Rh4Yb3Ge13 in Pm-3n | r2SCAN | NN Rh–Ge separation 2.48 Å | shortest Ge–Ge bond length 2.60 Å | NN Yb–Ge separation 3.13 Å
In2ZnSe4 in R3m | r2SCAN+rVV10 | calculated E_gap 0.32 eV; vs experimental value: In2ZnSe4 (defect chalcopyrite, I-4): band gap 1.82 eV (photoelectric)
Cr5Te6 in P-31c | HSE06 | calculated single-spin-channel band gap 1.51 eV
UOIBr in Pc | r2SCAN+rVV10 | iodine 5p occupation number per atom 5.1 | DOS-weighted average of E − E_VBM over occupied I 5p states -2.28 eV | bromine 4p occupation number per atom 5.2 | DOS-weighted average of E − E_VBM over occupied Br 4p states -3.10 eV
BaGeN2 in I-42d | r2SCAN | conduction-band effective mass 1.00 m₀
Sr6N3H2I in P-3m1 | r2SCAN shifted to the HSE06 gap | optical absorption edge at 1 μm⁻¹ (direct transitions only) 2.88 eV | calculated E_onset − Eg 0.06 eV | optical absorption edge at 10 μm⁻¹ (direct transitions only) 3.21 eV | direct absorption coefficient at 589 nm 0.00 per μm | ideal solar cell efficiency for a 0.5 μm thick absorber with direct absorption only 5.9 %
Zn11RhLa in C2/m | r2SCAN | imaginary part of the dielectric constant due to interband transitions at 3 eV 14 | imaginary part of the dielectric constant due to interband transitions at 5 eV 6.5
UCu2Tl2Se4 in C2/m | r2SCAN+rVV10 | thallium 6s occupation number per atom 1.9 | DOS-weighted average of E − E_VBM over occupied Tl 6s states -5.45 eV | thallium 6p occupation number per atom 0.9 | copper 3d occupation number per atom 9.7 | DOS-weighted average of E − E_VBM over occupied Cu 3d states -2.56 eV | uranium 6d occupation number per atom 2.5
Y12Ni6Sb in Im-3 | r2SCAN | average spin moment ms per Ni site including the moments it induces 0.19 μB
NiRbH3 in P6_3/mmc | r2SCAN | electron eff. mass (ab plane) 3.4 m₀ | me* along c 0.33 m₀
ZnCeBa2S5 in Cmc2_1 | r2SCAN+rVV10 | energy above the convex hull 10 meV per atom | cohesion energy 4.89 eV/atom | D_calc 4.53 g/cm³
Ca2IrAu in P4/mmm | r2SCAN | imaginary part of the dielectric constant due to interband transitions at 3 eV 6.9 | imaginary part of the dielectric constant due to interband transitions at 5 eV 5.9
Al2(Se2O5)(SeO3)2 in Pc | r2SCAN | cell volume per atom 13.3 Å3/atom
RhKCs2H6 in Fm-3m | r2SCAN | max. NQR freq. (H) 0.056 MHz
PtRu2La5 in I4/mcm | r2SCAN | unscreened Drude ħω_p 2.52 eV | lowest unscreened intraband plasma energy over electric-field directions 2.33 eV | lowest plasmon excitation energy 10.82 eV | localized surface plasmon resonance quality factor −ε1/ε2 at 633 nm 0.20 | solar absorptance at zero transmittance 37 % | visible light transmittance of a 10 nm film 20 %
PtPd2Ge in P4/mmm | r2SCAN | heat of formation -0.32 eV/atom
Cs2CdF4 in I4/mmm | r2SCAN + spin-orbit coupling | valence-band spin splitting 0.00 meV | valence-band linear Rashba/Dresselhaus spin-splitting coefficient 0.00 eV Å | conduction-band spin splitting 0.00 meV | conduction-band spin-splitting constant α 0.00 eV Å
CrZrSi2 in Pbam | r2SCAN | average Bader volume of Zr 13.7 Å^3 | average Bader volume of Cr 11.5 Å^3 | average Bader volume of Si 17.7 Å^3
VScAc2O6 in P2_1/c | r2SCAN+U | heat of formation -3.58 eV/atom
Pd9Zn2Sb in P4/mmm | r2SCAN | optical reflectivity R at 450 nm 62 % | optical reflectivity R at 550 nm 62 % | optical reflectivity R at 633 nm 65 % | optical reflectivity R at 650 nm 66 %
Fe8HfSc3 in R3m | r2SCAN | heat of formation -0.20 eV/atom
Fe3HfGe2 in P6_3/mmc | r2SCAN | largest sphere-integrated spin magnetic moment 2.80 μB | mean spin-splitting energy over the uppermost 1 eV of the occupied bands 0.053 eV | mean spin-splitting energy over the first 1 eV of the unoccupied bands 0.074 eV | maximum current spin polarization 0.0 % | stabilization energy of the best altermagnetic state over the best competing magnetic state 21 meV per magnetic atom
MnRh3 in Pm-3m | r2SCAN | optical reflectivity R at 450 nm 67 % | optical reflectivity R at 550 nm 71 % | optical reflectivity R at 633 nm 75 % | optical reflectivity R at 650 nm 75 %
BiBa4OTe in Cmcm | r2SCAN+rVV10 | average Bader volume of Ba 30.5 Å^3 | average Bader volume of Bi 59.4 Å^3 | average Bader volume of O 17.0 Å^3 | average Bader volume of Te 55.4 Å^3
Pa2Li3KS6 in C2/m | r2SCAN | electron m* (∥ b) 11 m₀ | electron effective mass along a 16 m₀
Li2InPaBr8 in P2/m | r2SCAN+rVV10 | hole effective mass along a direction 2° from [10−1] 0.34 m₀ | mh* (∥ b) 2.3 m₀ | hole effective mass along a direction 4° from [101] 23 m₀
InPd12Mg3 in P4/mmm | r2SCAN | average Bader volume of Mg 5.4 Å^3 | average Bader volume of Pd 18.0 Å^3 | average Bader volume of In 14.4 Å^3
Mg3Ag5 in Cmmm | r2SCAN | ε′(633 nm) -12 | optical dielectric constant (imaginary part, 633 nm) 5.9
AgBa8As5 in I-4 | HSE06 | calculated smallest direct gap 1.52 eV | calculated energy gap including spin-orbit interaction 1.44 eV
AgHgAsS3 in Cc | r2SCAN | Pugh's ratio B/G 2.34 | longitudinal sound velocity 3.13 km/s | shear wave velocity 1.63 km/s | average sound speed v_avg 1.83 km/s | θD 192 K | minimum phonon thermal conductivity 0.44 W/m·K
Sr2Mn2OSe2F2 in I4/mmm | r2SCAN | magnitude of e²qQ/h at the Mn site 63.3 MHz | max. NQR freq. (Mn) 19.0 MHz | Vzz(O) -4.64 ×10²¹ V/m² | η of the EFG at O 0.00 | magnitude of e²qQ/h at the O site 2.87 MHz | max. NQR freq. (O) 0.862 MHz
Zn5Sc in P6/mmm | r2SCAN | imaginary part of the dielectric constant due to interband transitions at 3 eV 19 | imaginary part of the dielectric constant due to interband transitions at 5 eV 6.5